Q: What does r²SCAN give for BaPr2ZnS5 [I4/mcm]?
A: The root-mean-square displacement of Ba along one axis at 298 K is 0.112 Å, the root-mean-square displacement of Pr along one axis at 298 K is 0.085 Å, the root-mean-square displacement of Zn along one axis at 298 K is 0.095 Å and the root-mean-square displacement of S along one axis at 298 K is 0.103 Å.

Task: estimate the r2SCAN+rVV10 result for Sc₂Te₅O₁₃ [P1̄].
Answer: root-mean-square displacement of Sc along one axis at 298 K 0.080 Å, root-mean-square displacement of Te along one axis at 298 K 0.079 Å and root-mean-square displacement of O along one axis at 298 K 0.102 Å

Task: estimate the r2SCAN+rVV10 result for SrSn₄Se₈ [R3̄m].
Answer: root-mean-square displacement of Sr along one axis at 298 K 0.148 Å, root-mean-square displacement of Sn along one axis at 298 K 0.130 Å and root-mean-square displacement of Se along one axis at 298 K 0.133 Å

Task: estimate the r2SCAN+rVV10 result for trigonal Te.
Answer: root-mean-square displacement of Te along one axis at 298 K 0.123 Å

Task: estimate the r2SCAN+rVV10 result for AlOCl [Pmmn].
Answer: root-mean-square displacement of Al along one axis at 298 K 0.076 Å, root-mean-square displacement of O along one axis at 298 K 0.078 Å and root-mean-square displacement of Cl along one axis at 298 K 0.099 Å

Q: What does r2SCAN+U+rVV10 give for VNICl₃ [P1̄]?
A: The root-mean-square displacement of V along one axis at 298 K is 0.128 Å, the root-mean-square displacement of N along one axis at 298 K is 0.146 Å, the root-mean-square displacement of I along one axis at 298 K is 0.159 Å and the root-mean-square displacement of Cl along one axis at 298 K is 0.148 Å.

Task: estimate the r²SCAN result for BaYInO4 [P21/c].
Answer: root-mean-square displacement of Ba along one axis at 298 K 0.089 Å, root-mean-square displacement of Y along one axis at 298 K 0.070 Å, root-mean-square displacement of In along one axis at 298 K 0.067 Å and root-mean-square displacement of O along one axis at 298 K 0.093 Å

Q: What does r²SCAN give for LaCuOSe [P4/nmm]?
A: The root-mean-square displacement of La along one axis at 298 K is 0.078 Å, the root-mean-square displacement of Cu along one axis at 298 K is 0.156 Å, the root-mean-square displacement of O along one axis at 298 K is 0.086 Å and the root-mean-square displacement of Se along one axis at 298 K is 0.102 Å.

Task: estimate the r²SCAN result for Mg₄SnSi [R3̄m].
Answer: root-mean-square displacement of Mg along one axis at 298 K 0.107 Å, root-mean-square displacement of Sn along one axis at 298 K 0.093 Å and root-mean-square displacement of Si along one axis at 298 K 0.092 Å

Task: estimate the r2SCAN+U result for Mg2VO4 [I41/amd].
Answer: root-mean-square displacement of Mg along one axis at 298 K 0.071 Å, root-mean-square displacement of V along one axis at 298 K 0.061 Å and root-mean-square displacement of O along one axis at 298 K 0.072 Å

Q: What does r2SCAN+U+rVV10 give for CoMn₃O₈ [R3̄m]?
A: The root-mean-square displacement of Co along one axis at 298 K is 0.070 Å, the root-mean-square displacement of Mn along one axis at 298 K is 0.072 Å and the root-mean-square displacement of O along one axis at 298 K is 0.080 Å.

Q: What does r²SCAN give for MgP₆N₁₂H₄ [Cmce]?
A: The root-mean-square displacement of Mg along one axis at 298 K is 0.082 Å, the root-mean-square displacement of P along one axis at 298 K is 0.057 Å, the root-mean-square displacement of N along one axis at 298 K is 0.073 Å and the root-mean-square displacement of H along one axis at 298 K is 0.155 Å.

Q: What does r²SCAN give for TiS [P6̄m2]?
A: The root-mean-square displacement of Ti along one axis at 298 K is 0.058 Å and the root-mean-square displacement of S along one axis at 298 K is 0.061 Å.

Q: What does r2SCAN+U give for SrNiP₂O₇ [P2₁/c]?
A: The root-mean-square displacement of Sr along one axis at 298 K is 0.088 Å, the root-mean-square displacement of Ni along one axis at 298 K is 0.078 Å, the root-mean-square displacement of P along one axis at 298 K is 0.070 Å and the root-mean-square displacement of O along one axis at 298 K is 0.095 Å.

Task: estimate the r2SCAN+rVV10 result for CdBr₂ [R3̄m].
Answer: root-mean-square displacement of Cd along one axis at 298 K 0.147 Å and root-mean-square displacement of Br along one axis at 298 K 0.138 Å

Q: What does r2SCAN+U give for Fe-langasite Sr₃Fe₃TaSi₂O₁₄?
A: The root-mean-square displacement of Sr along one axis at 298 K is 0.095 Å, the root-mean-square displacement of Fe along one axis at 298 K is 0.086 Å, the root-mean-square displacement of Ta along one axis at 298 K is 0.081 Å, the root-mean-square displacement of Si along one axis at 298 K is 0.082 Å and the root-mean-square displacement of O along one axis at 298 K is 0.111 Å.

Q: What does r²SCAN give for NaO₂ [Pnnm]?
A: The root-mean-square displacement of Na along one axis at 298 K is 0.147 Å and the root-mean-square displacement of O along one axis at 298 K is 0.154 Å.

Task: estimate the r²SCAN result for BaFeN₂ [C2/c].
Answer: root-mean-square displacement of Ba along one axis at 298 K 0.115 Å, root-mean-square displacement of Fe along one axis at 298 K 0.085 Å and root-mean-square displacement of N along one axis at 298 K 0.105 Å

Q: What does r2SCAN+rVV10 give for C₈H₆O₆Pb [P1̄]?
A: The root-mean-square displacement of Pb along one axis at 298 K is 0.118 Å, the root-mean-square displacement of H along one axis at 298 K is 0.174 Å, the root-mean-square displacement of C along one axis at 298 K is 0.112 Å and the root-mean-square displacement of O along one axis at 298 K is 0.140 Å.

Task: estimate the r²SCAN result for kilchoanite (Ca₃Si₂O₇).
Answer: root-mean-square displacement of Ca along one axis at 298 K 0.085 Å, root-mean-square displacement of Si along one axis at 298 K 0.070 Å and root-mean-square displacement of O along one axis at 298 K 0.089 Å

Task: estimate the r²SCAN result for 6H-Ba₃ErRu₂O₉.
Answer: root-mean-square displacement of Ba along one axis at 298 K 0.090 Å, root-mean-square displacement of Er along one axis at 298 K 0.059 Å, root-mean-square displacement of Ru along one axis at 298 K 0.057 Å and root-mean-square displacement of O along one axis at 298 K 0.094 Å

Q: What does r²SCAN give for Sr3Cu2O5 [Immm]?
A: The root-mean-square displacement of Sr along one axis at 298 K is 0.073 Å, the root-mean-square displacement of Cu along one axis at 298 K is 0.069 Å and the root-mean-square displacement of O along one axis at 298 K is 0.083 Å.

Q: What does r²SCAN give for LiSr₂(CN₂)I₃ [Fd3̄m]?
A: The root-mean-square displacement of Li along one axis at 298 K is 0.181 Å, the root-mean-square displacement of Sr along one axis at 298 K is 0.121 Å, the root-mean-square displacement of C along one axis at 298 K is 0.106 Å, the root-mean-square displacement of N along one axis at 298 K is 0.118 Å and the root-mean-square displacement of I along one axis at 298 K is 0.133 Å.

Task: estimate the r2SCAN+U result for Ni₂PdF₆ [P3̄1m].
Answer: root-mean-square displacement of Ni along one axis at 298 K 0.079 Å, root-mean-square displacement of Pd along one axis at 298 K 0.073 Å and root-mean-square displacement of F along one axis at 298 K 0.100 Å